| Compound | Case | Theory | Mean Zn-S bond length [Å] | Shortest intermolecular C-H contact [Å] | Shortest intermolecular S-H contact [Å] | Shortest intermolecular C-C contact [Å] | Shortest intermolecular Zn-C contact [Å] |
|---|---|---|---|---|---|---|---|
| solid Zn2(S2CNEt2)4 | molecular solid crystallizing in P21/c, primitive cell containing 2 formula units | rev-vdW-DF2 | 2.380 | 2.59 | 2.83 | 3.41 | 3.99 |